formula; space group; case; method; WF [eV]
Nb2VC2; -; (001) film, ≈11-Å-thick layer with the outermost V substituted by W, indices in the ordered crystal's lattice basis; PBEsol; 3.62
rhombohedral BaCa2Zn2Ga2; R-3m; (11-20) facet, d_slab = 11.4 Å; PBEsol; 3.22
Y4PdZn2Al; -; (10-10) film, approx. thickness: 7 Å, orientation: {211} (parent cubic basis); vdW-DF2; 2.80
TiMoAl2; Imm2; (010) surface, 12.6 Å film; vdW-DF3-opt2; 4.53
MgY3N; -; (10-10) film, approx. thickness: 8 Å, orientation: {211} (parent cubic basis); vdW-DF-cx; 2.02
tetragonal RhPtNiAl3; P4mm; (110) facet, d_slab = 8.3 Å; r2SCAN; 4.87
tetragonal YTi2Ga2; I4/mmm; (100) facet, d_slab = 6.0 Å; PBEsol; 3.77
La8PtAu2; C2/m; (110) surface, 15.0 Å film; r2SCAN; 2.73
tetragonal Sc5Pd4Zn; P4/mmm; (110) facet, d_slab = 9.2 Å; optPBE-vdW; 3.77
hexagonal BaAg2Al; P63/mmc; (10-10) facet, d_slab = 7.9 Å; PBEsol; 3.28
orthorhombic AuAg; Pmma; (001) facet, d_slab = 15.0 Å; r2SCAN; 4.95
tetragonal Mo4Cr5; I4/mmm; (110) facet, d_slab = 12.6 Å; LDA; 4.54